Calculated properties

crystalline Zr/amorphous HfSiO4 by DFT-r2SCAN (remark: a learned potential made the glass) → Φ_m,vac (separated metal slab) 3.851 eV, W_sep (unrelaxed) 2.803 J/m²
CuAlSe2(110) (I-42d)/CaHCl(001) (P4/nmm) by r2SCAN+rVV10 → work of separation per unit area 0.24 J/m², smallest cross-interface atomic separation 2.40 Å, interfacial dipole shift 0.37 eV